First-principles data

[DFT (r2SCAN)] SrCaTi2O6 in P4/mmm, no. 123: computed E_gap = 2.25 eV
[DFT-PBE] CoPdGe in P3m1, no. 156: computed E_gap = 0.00 eV
[DFT (r2SCAN)] AuCu3-type ScIn3 in Pm-3m, -1.5% biaxial strain in the (111) plane, other dimensions held: computed E_gap = 0.00 eV
[HSE06@PBE] In2GaP3 in I-4m2: computed E_gap = 1.61 eV